At the HSE06 level, monoclinic Y2PbTe4 (space group P2/m, #10) shows a calculated smallest valence-to-conduction band separation at the same k-point of 1.75 eV and a calculated band-gap energy (incl. SOC) of 1.32 eV.
According to HSE06, rhombohedral Sr6CaZrB6O18 (space group R-3, #148) has a calculated smallest valence-to-conduction band separation at the same k-point of 6.11 eV and a calculated band-gap energy (incl. SOC) of 6.07 eV.
According to r²SCAN+rVV10, triclinic Ge4SiSe6 (space group P1, #1) (non-spin-polarized) has a calculated smallest valence-to-conduction band separation at the same k-point of 1.31 eV.
At the HSE06 level, monoclinic MgAg2GeO4 (space group Pc, #7) shows a calculated smallest valence-to-conduction band separation at the same k-point of 2.29 eV, a calculated band-gap energy (incl. SOC) of 2.11 eV, a density of 5.59 g/cc and a decomposition energy (negative if stable) of 15 meV atom⁻¹.